Simulation summary

formula  space group  system  method  remark  formation energy E_f [eV]
SnGe2C  P-6m2  C_{i}^0, 32-site supercell, all Δμ = 0 relative to the elemental phases  MACE-MPA-0 (machine-learned potential)  -  1.67
LiBa2PtO6  Fm-3m  neutral Li vacancy, 40-atom cell, from the pure elements  r2SCAN-L  -  4.81
Ta2NbMoS8  Pmm2  neutral S vacancy (next to 1 Nb and 2 Ta), 24-atom cell, from the pure elements  PET-OMAD-S (machine-learned potential)  doubtful: it includes the strain energy of another functional's geometry  2.79
SrInSn4  Immm  V_{In}^0, 24-site supercell, all Δμ = 0 relative to the elemental phases  PET-OMAD-S (machine-learned potential)  -  0.28
Pt2Pd4B  Fddd  V_{Pt}^0, 28-site supercell, all Δμ = 0 relative to the elemental phases  GGA-PBEsol  -  1.46
Zn6S3SeTe2  Cm  V_{Zn}^0 (site 6 of 6), 24-site supercell, all Δμ = 0 relative to the elemental phases  r2SCAN meta-GGA  doubtful  2.85
Nb7Pt  R-3m  V_{Nb}^0 (site 3 of 3), 32-atom cell, Pt-rich growth conditions  N12  doubtful: it includes the strain energy of another functional's geometry  3.42
PH4Br  P4/nmm  H_{i}^0, 48-site supercell, all Δμ = 0 relative to the elemental phases  rVV10  -  2.39